First-principles data

| compound | symmetry | case | functional | lattice constant a [Å] | lattice constant b [Å] | lattice constant c [Å] | mean distance from the doped site to its nearest neighbour [Å] | change in volume per atom [%] |
|---|---|---|---|---|---|---|---|---|
| B6P5N | #8 | B-site Hg (site 4 of 4), 1/24 substitution | r²SCAN | 5.455 | 9.449 | 5.402 | 2.198 | 3.677 |